First-principles data

compound & symmetry & functional & remark & net spin moment [Bohr magnetons per atom] \\
\hline
BeIn$_2$Te$_4$ & No. 82 & r2SCAN+rVV10 & - & 0.00 \\
MgTi4C2S & P63/mmc & r²SCAN & - & 0.00 \\
NiSe$_6$Br$_2$ & No. 2 & r2SCAN+rVV10 & - & 0.00 \\
P$_5$S & No. 6 & r²SCAN & - & 0.00 \\
YZnSb & No. 194 & r²SCAN & - & 0.00 \\
K$_2$GeI$_4$ & No. 32 & PBE & - & 0.00 \\
Ba$_6$N$_3$ClF$_2$ & No. 164 & r2SCAN+rVV10 & - & 0.00 \\
CaSc$_2$S$_4$ & No. 63 & r2SCAN+rVV10 & - & 0.00 \\
GaPSeS$_3$ & No. 1 & r2SCAN+rVV10 & - & 0.00 \\
LaThP2 & R-3m & r²SCAN & - & 0.00 \\
K2Nb2Si3O12 & P-6 & r²SCAN & - & 0.00 \\
CsBaI$_3$ & No. 129 & r2SCAN+rVV10 & - & 0.00 \\
1T-palladium diselenide & - & PBEsol & - & 0.00 \\
PrMgNi$_4$ & No. 216 & r²SCAN & 4f moments left out & 0.12 \\
K2BrCl5 & R-3m & r2SCAN+rVV10 & - & 0.00 \\
RbF·H$_2$O & No. 62 & r²SCAN & - & 0.00 \\
LaLuO$_3$ (lanthanum lutetium oxide) & No. 62 & r²SCAN & - & 0.00 \\
K$_2$ZnSn & No. 63 & r2SCAN+rVV10 & - & 0.00 \\
Sr7W4O19 & C2/c & r²SCAN & - & 0.00 \\
Zn(IO$_3$)$_2$ (zinc iodate) & No. 4 & r²SCAN & - & 0.00 \\
TiPdSi & No. 62 & r²SCAN & - & 0.00 \\
Rb5As4 & C2/m & r²SCAN & - & 0.00 \\
VMnCo$_3$Sn & No. 12 & r²SCAN & - & 1.17 \\
Li$_2$ZnMo$_2$N$_4$ & No. 164 & r²SCAN & - & 0.00 \\
Zr$_2$PoO$_6$ & No. 162 & r²SCAN & - & 0.00 \\
Nb$_3$Pt$_4$Sn$_4$ & No. 25 & r²SCAN & - & 0.00 \\
SrZn2N2 & P-3m1 & HSE06 & - & 0.00 \\
NbS2Br2 & P-1 & r2SCAN+rVV10 & - & 0.00 \\
La$_3$Y$_3$Al$_2$ & No. 187 & r²SCAN & the magnetic order is undecided & 0.00 \\
Ta$_2$N$_3$ & No. 12 & r²SCAN & - & 0.00 \\
K$_2$PbMgI$_6$ & No. 149 & r2SCAN+rVV10 & - & 0.00 \\
G-phase Hf$_6$Ni$_{16}$Si$_7$ & - & r²SCAN & - & 0.00 \\